Calculated properties

tetragonal SrAg2Al2 (space group #139), (100) face, 6.5 Å slab by r2SCAN meta-GGA => surface energy 0.91 J/m²
orthorhombic In2NAs (space group #26), (110) face, 6.7 Å slab by HSE06 hybrid DFT (remark: doubtful: it includes the strain energy of another functional's geometry) => surface energy 0.50 J/m²
monoclinic Mg2HfO4 (space group #12), (010) face, 8.2 Å slab by DFT (PBEsol) => surface energy 1.53 J/m²
ScNbP (space group Pnma), (010) surface, 7.1 Å film by vdW-DF3-opt1 (remark: doubtful: it includes the strain energy of another functional's geometry) => surface energy 2.30 J/m²
monoclinic SrTaF7 (space group #11), (010) face, 3.6 Å slab by DFT-LDA (remark: doubtful: it includes the strain energy of another functional's geometry) => surface energy 0.55 J/m²
rhombohedral LiNbO2 (space group #160), (11-20) face, 8.7 Å slab by r2SCAN meta-GGA => surface energy 2.42 J/m²
rhombohedral FeCo2Ni (space group #160), (11-20) face, 4.9 Å slab by DFT (PBEsol) => surface energy 2.78 J/m²
Au2Ag (space group Cmcm), (100) surface, 4.1 Å film by WC (remark: doubtful: it includes the strain energy of another functional's geometry) => surface energy 1.38 J/m²
tetragonal Rh5Zn (space group #123), (101) face, 13.1 Å slab by SevenNet-0 (machine-learned potential) => surface energy 1.82 J/m²
cubic NbW2Mo (space group #216), (110) face, 6.7 Å slab by DFT (PBEsol) => surface energy 3.36 J/m²
tetragonal Rb4KI5 (space group #139), (110) face, 14.5 Å slab by vdW-DF-cx (remark: doubtful: it includes the strain energy of another functional's geometry) => surface energy 0.15 J/m²
VRu3 (space group P63/mmc), (10-10) surface, 4.7 Å film by r2SCAN meta-GGA => surface energy 2.59 J/m²
SrPtAl2 (space group R-3m), (11-20) surface, 10.8 Å film by SOGGA (remark: doubtful: it includes the strain energy of another functional's geometry) => surface energy 1.31 J/m²
tetragonal RuPdGa2 (space group #123), (110) face, 6.5 Å slab by HSEsol (remark: doubtful: it includes the strain energy of another functional's geometry) => surface energy 1.75 J/m²
rhombohedral Ti2InN (space group #166), (11-20) face, 6.1 Å slab by r2SCAN meta-GGA => surface energy 1.81 J/m²
monoclinic Pd2Au3Sn2 (space group #12), (010) face, 7.0 Å slab by r2SCAN meta-GGA (remark: doubtful: it includes the strain energy of another functional's geometry) => surface energy 0.99 J/m²
tetragonal Ti2V2Mn (space group #139), (110) face, 6.4 Å slab by PET-OMat-S (machine-learned potential) => surface energy 2.09 J/m²
Sc2Zr2N3 (space group C2/m), (001) surface, 5.4 Å film by HISS+SOC (remark: doubtful: it includes the strain energy of another functional's geometry) => surface energy 2.18 J/m²
tetragonal TaNb2O6 (space group #136), (101) face, 8.6 Å slab by SevenNet-0 (machine-learned potential) => surface energy 0.98 J/m²
monoclinic TiTa2W8 (space group #12), (100) face, 15.6 Å slab by vdW-DF3-opt1 (remark: doubtful: it includes the strain energy of another functional's geometry) => surface energy 3.68 J/m²
tetragonal Pt5Al (space group #123), (101) face, 10.8 Å slab by LDA+SOC (remark: doubtful: it includes the strain energy of another functional's geometry) => surface energy 2.07 J/m²
rhombohedral CsYbS2 (space group #166), (11-20) face, 5.9 Å slab by HSE12s (remark: doubtful: it includes the strain energy of another functional's geometry) => surface energy 0.63 J/m²
Hf2Au3 (space group P4/nmm), (101) surface, 10.2 Å film by DFT (PBEsol) => surface energy 2.14 J/m²
rhombohedral CaPd3Au2 (space group #166), (0001) face, 21.0 Å slab by SCAN+rVV10 (remark: doubtful: it includes the strain energy of another functional's geometry) => surface energy 1.33 J/m²
orthorhombic Ta2Si (space group #62), (100) face, 13.4 Å slab by HSE12s (remark: doubtful: it includes the strain energy of another functional's geometry) => surface energy 3.58 J/m²
orthorhombic Mg3Au2Zn2 (space group #65), (100) face, 10.1 Å slab by optPBE-vdW => surface energy 0.94 J/m²
γ-LiFeO2 (space group #141), (001) face, 8.1 Å slab by rigid-ion Morse (force field) => surface energy 2.21 J/m²
YPt2Pd3 (space group R-3m), (0001) surface, 14.0 Å film by r2SCAN+SOC (remark: doubtful: it includes the strain energy of another functional's geometry) => surface energy 1.51 J/m²
tetragonal Zr2PdZn2 (space group #127), (100) face, 10.0 Å slab by MACE-MPA-0 (machine-learned potential) => surface energy 1.38 J/m²
monoclinic Pd3AgZn (space group #12), (001) face, 7.0 Å slab by r2SCAN meta-GGA => surface energy 1.45 J/m²
CsH (space group P63/mmc), (10-10) surface, 14.9 Å film by PET-OMAD-S+D3(BJ) (machine-learned potential) => surface energy 0.33 J/m²
tetragonal YOCl (space group #129), (100) face, 3.9 Å slab by DFT (PBEsol) => surface energy 0.43 J/m²